{"compound": "MgZn₂Te₃", "space_group": "I4̄m2", "method": "PET-OMAD-S (machine-learned potential)", "volume per atom [A^3/atom]": 29.7}